Sn-O bond breaking by OH⁻(aq) in SnO2 modeled as a Sn(OH)3-OSn(OH)3 cluster, extra explicit H2O: 3, etchant: 1 mol/L, reaction type: hydrolysis | ωB97M-V/C-PCM//B3LYP-D4 (remark: this method missed its lab check; the metal has fewer neighbors than in many solids, so may react far more easily than its film; the metal may hold too few waters; ωB97M-V's barriers on metals are below measured ones; forms with a further bridge, which can be much lower, were left out) | Gibbs energy of activation at 25 °C taken as the largest increase from the reactants or any preceding minimum 44.4 kJ mol⁻¹ | log10 of the per-bond transition state theory rate in s⁻¹ at 25 °C in 1 M etchant 5.0
gaseous Zr(NMe2)3(dmae), dmae: 2-dimethylaminoethoxo | PBE0-D3(BJ) | dipole moment 3.61 D | orbital energy of the HOMO -5.24 eV | calculated HOMO-LUMO separation 4.89 eV | zero point energy 1020.3 kJ mol⁻¹ | S°_298 664 J/(mol K) | strongest IR band position (harmonic) 2947 cm-1
the reaction PF2O* → PF2* + O* on Co(0001) | harmonic transition-state theory on optB88-vdW//rev-vdW-DF2 (remark: the same calculation in rev-vdW-DF2 missed its lab check on barriers) | lg(k_fwd/s⁻¹) at 200 °C 1.1 | lg(k_fwd/s⁻¹) at 300 °C 3.1 | lg(k_fwd/s⁻¹) at 400 °C 4.5 | common logarithm of the rate constant of the back reaction in s⁻¹ per site, at 300 °C and unit coverages 4.3
AlBrI2 adsorbed on Al-terminated Al3Ta(110) | optB88-vdW//rev-vdW-DF2 (remark: the same calculation in rev-vdW-DF2 missed its lab check on binding energies) | harmonic-oscillator adsorption free energy at 10 Pa, 200 °C -1.17 eV | harmonic-oscillator adsorption free energy at 10 Pa, 300 °C -0.90 eV | harmonic-oscillator adsorption free energy at 10 Pa, 400 °C -0.62 eV
gas-phase reaction AlHMe2 → AlMe + CH4 | transition-state theory on ωB97M-V//PBE0-D3(BJ) (remark: not checked against measurements) | log10(k∞/s⁻¹) at 200 °C -21.6 | log10(k∞/s⁻¹) at 300 °C -15.4 | log10(k∞/s⁻¹) at 400 °C -11.1
the gas-phase dissociation CrO2Br⁺ → CrO2 + Br⁺ | ωB97M-V//ωB97X-D3(BJ) (remark: not checked against measurements; unsure, as CCSD(T) disagrees; the double hybrid and the other functionals disagree; a ground state's spin is unsure) | reaction energy for dissociation at 0 K 3.86 eV
diamond cubic Si (space group Fd-3m), interstitial C next to interstitial O, charge +1, Cs symmetry, atom: the defect's C, with 3 Si as neighbours | r2SCAN | largest eigenvalue of the on-site force-constant matrix (all other atoms held fixed) 43.2 eV/Å² | second-largest eigenvalue of the single-atom Hessian (all other atoms frozen) 21.3 eV/Å² | minimum principal value of the onsite force-constant tensor Φii (all other atoms clamped) 4.41 eV/Å²
TiC (space group Fm-3m, No. 225), point defect Cu_C | optB86b-vdW on r2SCAN geometries (remark: not checked against measurements) | solution energy of Cu relative to bulk Cu and diamond 3.27 eV
gas-phase dissociative ionization e⁻ + TeMe(SMe) → TeMe⁺ + SMe + 2 e⁻ | PBE0-D3(BJ)//ωB97X-D3(BJ) (remark: not checked against measurements) | thermochemical threshold Eth(0 K) 10.48 eV
adsorbed layer of 1,3-C6H8 on Ru(10-15), 1.69 nm² cell, chd: 1,3-cyclohexadiene | rev-vdW-DF2 | work function at a coverage of 2.4 per nm² 3.78 eV | average net Bader charge on each adsorbate at 2.4 nm^-2 -0.35 e | work function at a coverage of 3.0 per nm² 3.64 eV | average net Bader charge on each adsorbate at 3.0 nm^-2 -0.40 e
adsorbed SiH3F on Mo(110) | RPBE//rev-vdW-DF2 (remark: the same calculation in rev-vdW-DF2 missed its lab check on binding energies) | harmonic-oscillator adsorption free energy at 10 Pa, 200 °C -0.69 eV | harmonic-oscillator adsorption free energy at 10 Pa, 300 °C -0.44 eV | harmonic-oscillator adsorption free energy at 10 Pa, 400 °C -0.19 eV
sulfur–krypton neutral-atom pair in isolation, lowest electronic state identified | scalar-relativistic r2SCAN | HOMO energy at 3 Å -6.20 eV | HOMO energy at 3.25 Å -6.28 eV
GaN(0001) with an overlayer of Al2O3, O atom (bonded to 3 Al at 1.81 to 1.85 Å; 2.6 Å from the defect's centre; 5.0 Å into the amorphous Al2O3 from the interface at the Ga face (0001) of GaN) at an O vacancy (charge +2; 3.6 Å into the amorphous Al2O3 from the interface at the Ga face (0001) of GaN) in a stack | r2SCAN ΔSCF on HSE06 geometries (remark: atoms' shifts narrowly missed their lab check; one small model of the interface; the glass has partly ordered; includes a wider rearrangement of the stack) | O 1s XPS peak shift toward higher binding energy from the average position inside the amorphous Al2O3 before the defect is introduced 0.92 eV
Rh2Si (space group Pnma) | r2SCAN + Boltzmann transport (remark: this method missed its lab check; the mean free path is too short for Boltzmann transport to be reliable) | electron mean free path in the a direction at 295 K, as the ρλ product over the electron-phonon resistivity 2.56 nm | b-axis electron mean free path at 295 K, ρλ/ρph 2.50 nm | EMFP at 295 K, ∥ c (ρλ product / phonon-limited resistivity) 2.68 nm | current-weighted electron MFP along a at 295 K 3.07 nm | current-weighted average electronic mean free path in the b direction at 295 K 3.09 nm | c-axis electron mean free path at 295 K (current-weighted average) 3.13 nm
the gas-phase ion-pair formation e⁻ + GaMe2(vinyl) → GaMe2⁺ + C2H3⁻ + e⁻ | B2GP-PLYP-D3(BJ)//ωB97X-D3(BJ) (remark: not checked against measurements) | thermochemical threshold Eth(0 K) 8.90 eV
gaseous V(SH)2⁺, triplet, cation of: bis(sulfanyl)vanadium | ωB97X-D3(BJ) | centre-to-ligand V–S distance 2.176 Å | S-V-S bond angle 114 °